Task: estimate the r²SCAN result for an O atom (neighbours Zn at 1.92 Å (which has 3 O), Zn at 1.94 Å (4 O), In at 2.08 Å (5 O); 2.77 Å from the defect) at interstitial H (charge -1; as H on metal; nearest metals Zn at 1.8 Å, In at 1.9 Å, In at 2.8 Å, Ga at 2.8 Å and In at 3.1 Å) in amorphous InGaZnO4 with a low mass density of 5.24 g cm⁻³ (remark: such values missed their lab check; a learned potential made the glass; usually not the lowest form at this charge).
Answer: ¹⁷O QCC (C_Q) 3.72 MHz and EFG asymmetry parameter η 0.82